Computed values

1. superlattice of alternating (110) layers of perovskite SrTiO3 and BaTiO3, alternating 3 and 1 cation planes, zero stress: LDA (remark: not checked against measurements) energy relative to 0.75 perovskite SrTiO3 + 0.25 perovskite BaTiO3 20.0 meV per formula unit